Calculated properties

Within AM05, the (112̄0) facet of Si₃CGe₂ (space group P3m1) (3.6 Å thick) (remark: doubtful: it includes the strain energy of another functional's geometry) is found to have a surface energy of 0.57 J/m².
A neutral Si vacancy defect (site 2 of 2) in ordered Hf₀.₅Zr₀.₅SiO₄ (space group I4̄m2) (supercell of 36 atoms) was studied in DFT-PBE, where its average nearest-neighbor outward relaxation at the defect site equals 0.076 Å and its maximum displacement of a host atom from its unrelaxed position equals 0.112 Å.
Within MACE-MPA-0 (machine-learned potential), a neutral C vacancy defect in Ti₂Hf₂CN₃ (space group R3̄m) (32-atom simulation cell, with respect to the elemental phases) is found to have a formation energy of 1.68 eV.
Neutral antisite Tl on the Al sublattice in AlTlSSe (space group R3m) (28-atom simulation cell, with respect to the elemental phases) was studied in DFT-PBEsol, where its formation energy equals 2.47 eV.
Within DFT-PBE, a neutral Ni vacancy defect in Ruddlesden–Popper NiK₂F₄ (supercell of 28 atoms) is found to have an average nearest-neighbor outward relaxation at the defect site of 0.276 Å and a maximum displacement of a host atom from its unrelaxed position of 0.391 Å.
Within DFT-PBEsol, the (010) facet of AlBN₂ (space group Pmc2₁) (15.1 Å thick) is found to have an EA of 3.13 eV.
Within AM05, Al₄CuPt (space group R3̄m) (remark: doubtful: it includes the strain energy of another functional's geometry) is found to have an enthalpy of formation of -0.48 eV/atom.
Within DFT-PBEsol, GeBiSbTe₄ (space group C2/m) is found to have an average volume per atom of 29.6 Å3/atom.
ordered Na₀.₅Li₀.₅NbO₃ (space group R3) was studied in HSE06@PBE, where its calculated largest spacing between adjacent energy levels near the Fermi level equals 5.977 eV and its calculated energy of the lowest unoccupied state relative to the highest occupied state equals 5.977 eV.
The (010) facet of Al₅GaP₂As₄ (space group Cm) (6.0 Å thick) was studied in HSE06@PBE, where its ionization potential (IP) equals 5.72 eV.
Within PET-MAD-S 1.6 (machine-learned potential), WGeSi (space group I4mm) is found to have an enthalpy of formation of -0.07 eV/atom.
Within DFT-PBEsol, the (112̄0) facet of NbZrCN (space group R3m) (4.8 Å thick) is found to have a calculated band-gap energy of 0.00 eV.
The (11-20) surface of Cd4HgS5 (space group R3m) (8.4 Å film) was studied in DFT-PBE, where its average nearest-neighbor distance equals 2.507 Å, its separation of the film's two opposite outermost atomic planes equals 6.825 Å and its shortest nearest-neighbor distance equals 2.488 Å.
Neutral antisite S on the Se sublattice in Zn₃SSeTe (space group P3m1) (24-atom simulation cell, with respect to the elemental phases) was studied in DFT-PBEsol, where its formation energy equals -0.22 eV.
Within PET-OMat-S (machine-learned potential), the (001) surface of CoNi4 (space group C2/m) (10.5 Å film) is found to have a surface energy of 2.43 J/m².
The (112̄0) facet of ZnGePAs (space group R3m) (3.9 Å thick) was studied in PET-MAD-S 1.6 (machine-learned potential), where its surface energy equals 0.61 J/m².
Ru₅Ni₃Ge₂Si₂ (space group Pm) was studied in DFT (r2SCAN), where its enthalpy of formation equals -0.27 eV/atom.
ordered WSe₁.₂₅Te₀.₇₅ (space group P3m1) was studied in optB88-vdW, where its compression modulus equals 44 GPa.
Within PET-OMAD-S (machine-learned potential), the (100) surface of TaVO5 (space group Pmn21) (5.6 Å film) is found to have a surface energy of 0.58 J/m².
A sheet of Sn2GeZnO4 (space group Pm) (2 layers) was studied in optB88-vdW (remark: doubtful), where its ionization potential (IP) equals 3.97 eV.
The (010) facet of MnP-type PdSi (13.8 Å thick) was studied in DFT-PBEsol, where its surface energy equals 1.62 J/m².
Within PBE0@PBE, the (110) facet of cubic AlCs₃F₆ (space group Fm3̄m) (6.5 Å thick) is found to have a calculated band-gap energy of 7.50 eV.
Within DFT (r2SCAN), the (110) facet of B1 ZrN (14.5 Å thick) is found to have a surface energy of 2.79 J/m².
P replacing Te in RhTe₂ (space group Pa3̄) (sublattice concentration 1/16) was studied in DFT-PBEsol, where its near-Fermi-level density of states (DOS, window half-width ≈ 0.4 eV) equals 0.586 states/eV per atom.
Within DFT (r2SCAN), the (112̄0) facet of ordered Zn₀.₅Hg₀.₅S₀.₅Te₀.₅ (space group P3m1) (8.6 Å thick) is found to have a surface energy of 0.20 J/m².
A sheet of AlOF (space group Pmmn) (1 layer) was studied in PBE0@PBE, where its ionization potential (IP) equals 9.63 eV.
A (111) slab of Au₃Pd (roughly 9 Å in thickness, outermost Au sites occupied by Cu) was studied in LDA (VWN) (remark: doubtful), where its near-Fermi-level density of states (DOS, window half-width ≈ 0.2 eV) equals 0.356 states/eV per atom.
Neutral antisite Ta on the Cu sublattice in TaCu₂LaBa₂O₈ (space group P4/mmm) (28-atom simulation cell, with respect to the elemental phases) was studied in DFT-PBE (remark: doubtful: it includes the strain energy of another functional's geometry), where its formation energy equals -4.05 eV.
zinc-blende BSb was studied in PET-MAD-S 1.6+D3(BJ) (machine-learned potential), where its average volume per atom equals 17.8 Å3/atom.
F replacing O in alpha-quartz SiO₂ (sublattice concentration 1/18) was studied in HSE06@PBE, where its calculated largest spacing between adjacent energy levels near the Fermi level equals 3.225 eV, its calculated energy of the lowest unoccupied state relative to the highest occupied state equals 2.906 eV, its total magnetic moment per cell equals 1 μB and its maximum site-projected spin moment equals 0.293 μB. When undoped SiO2 (quartz, P3121) is measured, the band gap is 9.0 eV (approximate).
ordered Mg₀.₄Cd₀.₄Hg₀.₂Te₀.₆Se₀.₄ (space group C2) was studied in DFT (r2SCAN), where its average volume per atom equals 31.9 Å3/atom.
The (010) surface of PtNiGeSi (space group P21/m) (3.5 Å film) was studied in DFT (r2SCAN), where its work function φ equals 4.71 eV.